Simulation summary

formula & symmetry & method & bulk elastic modulus [GPa] \\
\hline
B4P3N & P-43m & DFT (PBEsol) & 190 \\